crystal & space group & theory & result \\
\hline
La$_6$PdSn$_2$ & P$\bar{6}$2m, #189 & r2SCAN meta-GGA & bulk resistivity times mean free path along the axis where the product is largest 63.2 ×10⁻¹⁶ Ω m² \\
AgAu$_6$Sb & Fmmm, #69 & r2SCAN meta-GGA & bulk resistivity times mean free path along the axis where the product is largest 17.3 ×10⁻¹⁶ Ω m² \\
LaPtZn & P$\bar{6}$m2, #187 & r2SCAN meta-GGA & bulk resistivity times mean free path along the axis where the product is largest 14.9 ×10⁻¹⁶ Ω m² \\
BaSrGe$_3$ & Cmcm, #63 & r2SCAN meta-GGA & bulk resistivity times mean free path along the axis where the product is largest 44.8 ×10⁻¹⁶ Ω m² \\
LaYMo$_2$Si$_2$C & Cm, #8 & r2SCAN meta-GGA & bulk resistivity times mean free path along the axis where the product is largest 81.6 ×10⁻¹⁶ Ω m² \\
Au$_{12}$In$_3$Ga & P4/mmm, #123 & r2SCAN meta-GGA & bulk resistivity times mean free path along the axis where the product is largest 10.5 ×10⁻¹⁶ Ω m² \\
TiNi$_{12}$Zn$_3$ & P4/mmm, #123 & r2SCAN meta-GGA & bulk resistivity times mean free path along the axis where the product is largest 28.7 ×10⁻¹⁶ Ω m²; current spin polarisation P 12 % \\
ZrIr$_2$Zn & P4/mmm, #123 & r2SCAN meta-GGA & bulk resistivity times mean free path along the axis where the product is largest 24.8 ×10⁻¹⁶ Ω m² \\
Ca4Zn & I4/mmm & r2SCAN meta-GGA & bulk resistivity times mean free path along the axis where the product is largest 17.0 ×10⁻¹⁶ Ω m² \\
Y$_5$RuAu$_4$ & P4/mmm, #123 & r2SCAN meta-GGA & bulk resistivity times mean free path along the axis where the product is largest 17.1 ×10⁻¹⁶ Ω m² \\
SmCdGa & P-62m & r2SCAN meta-GGA & bulk resistivity times mean free path along the axis where the product is largest 160 ×10⁻¹⁶ Ω m² \\
Ag$_5$AuGa$_2$ & Immm, #71 & r2SCAN meta-GGA & bulk resistivity times mean free path along the axis where the product is largest 11.9 ×10⁻¹⁶ Ω m² \\
SrAg$_2$In$_4$ & Pnma, #62 & r2SCAN meta-GGA & bulk resistivity times mean free path along the axis where the product is largest 30.1 ×10⁻¹⁶ Ω m² \\
La$_3$Pd$_2$In$_3$ & C2/m, #12 & r2SCAN meta-GGA & bulk resistivity times mean free path along the axis where the product is largest 39.1 ×10⁻¹⁶ Ω m² \\
CuAu$_3$Al$_2$ & Imma, #74 & r2SCAN meta-GGA & bulk resistivity times mean free path along the axis where the product is largest 12.0 ×10⁻¹⁶ Ω m² \\
Pd$_5$Pt$_3$ & I$\bar{4}$m2, #119 & r2SCAN meta-GGA & bulk resistivity times mean free path along the axis where the product is largest 7.09 ×10⁻¹⁶ Ω m²; current spin polarisation P 1 % \\
Pd3Zn3Al & R-3m & r2SCAN meta-GGA & bulk resistivity times mean free path along the axis where the product is largest 15.8 ×10⁻¹⁶ Ω m² \\
La8Ag & I4/mmm & r2SCAN meta-GGA & bulk resistivity times mean free path along the axis where the product is largest 19.5 ×10⁻¹⁶ Ω m² \\
ZrTi2Ni3PdAs4 & Pm & r2SCAN meta-GGA & bulk resistivity times mean free path along the axis where the product is largest 191 ×10⁻¹⁶ Ω m² \\
SrPdPtGa$_5$ & Imm2, #44 & r2SCAN meta-GGA & bulk resistivity times mean free path along the axis where the product is largest 23.0 ×10⁻¹⁶ Ω m² \\
Cs2HgCl & Cmcm & r2SCAN+rVV10 & bulk resistivity times mean free path along the axis where the product is largest 483 ×10⁻¹⁶ Ω m² \\
LaMnCo$_2$ & R$\bar{3}$m, #166 & r2SCAN meta-GGA & bulk resistivity times mean free path along the axis where the product is largest 44.7 ×10⁻¹⁶ Ω m² \\
NbNi$_3$Al$_2$ & P4/mmm, #123 & r2SCAN meta-GGA & bulk resistivity times mean free path along the axis where the product is largest 11.8 ×10⁻¹⁶ Ω m² \\
LaZn3In & Cmme & r2SCAN meta-GGA & bulk resistivity times mean free path along the axis where the product is largest 17.4 ×10⁻¹⁶ Ω m² \\
NaPu5Cl12 & C2/m & r2SCAN+rVV10 & bulk resistivity times mean free path along the axis where the product is largest 347 ×10⁻¹⁶ Ω m²; current spin polarisation P 100 % \\
YPt$_3$B & P4mm, #99 & r2SCAN meta-GGA & bulk resistivity times mean free path along the axis where the product is largest 26.0 ×10⁻¹⁶ Ω m² \\
HfZr$_2$As$_3$ & Immm, #71 & r2SCAN meta-GGA & bulk resistivity times mean free path along the axis where the product is largest 14.7 ×10⁻¹⁶ Ω m² \\
Mg$_2$ZrIr$_2$ & Cmmm, #65 & r2SCAN meta-GGA & bulk resistivity times mean free path along the axis where the product is largest 34.8 ×10⁻¹⁶ Ω m² \\
CeCoCd & Cmcm, #63 & r2SCAN meta-GGA & bulk resistivity times mean free path along the axis where the product is largest 105 ×10⁻¹⁶ Ω m² \\
V$_2$W$_7$ & P$\bar{3}$m1, #164 & r2SCAN meta-GGA & bulk resistivity times mean free path along the axis where the product is largest 10.9 ×10⁻¹⁶ Ω m² \\
Mg$_3$Zr$_5$ & Cmmm, #65 & r2SCAN meta-GGA & bulk resistivity times mean free path along the axis where the product is largest 24.5 ×10⁻¹⁶ Ω m² \\
MgAg9In2 & P4/mmm & r2SCAN meta-GGA & bulk resistivity times mean free path along the axis where the product is largest 13.8 ×10⁻¹⁶ Ω m² \\